Computed values

rVV10 gives monoclinic BiSbS2Te (No. 8) (remark: doubtful: the cell and its end members may not have kept one structure) an energy of mixing from Bi2S2Te and Sb2S2Te in the R3m structure of 0.432 meV/atom.

rVV10 gives monoclinic Bi3SbS4Te2 (No. 8) (remark: doubtful: the cell and its end members may not have kept one structure) an energy of mixing from Bi2S2Te and Sb2S2Te in the R3m structure of -7.037 meV/atom.